{"formula": "InSbTeSSe", "sg": "Pm", "xc": "rVV10", "remark": "doubtful", "hole effective mass (harmonic mean over directions) [m_e]": 0.473}
{"formula": "LiCuZnSnS2Se2", "sg": "P1", "xc": "TASK", "hole effective mass (harmonic mean over directions) [m_e]": 0.699}
{"formula": "LaAcK2O4", "sg": "P2/m", "xc": "SOGGA", "hole effective mass (harmonic mean over directions) [m_e]": 1.237}
{"formula": "Cu2SrS2", "sg": "I4/mmm", "xc": "optPBE-vdW", "remark": "doubtful", "hole effective mass (harmonic mean over directions) [m_e]": 1.439}